Calculated properties

## chalcopyrite-type zinc tin diphosphide, substitutional Ti on the Zn site, 1 out of 8
HSE06 results
remark: doubtful: it includes the strain energy of another functional's geometry
substitution energy E_sub: 0.0 eV

## CdZnGeO4 (space group #74), substitutional Hg on the Zn site, 1 out of 4
r²SCAN+SOC results
substitution energy E_sub: 3.2 eV